First-principles data

[PET-OMat-S (machine-learned potential)] RuCaO2Se (P4/mmm), 5 GPa: cell volume per atom = 15.6 Å3/atom
[PET-OMat-S (machine-learned potential)] Ni2CoRuSi8 (P2/m), 2.5 GPa: cell volume per atom = 13.5 Å3/atom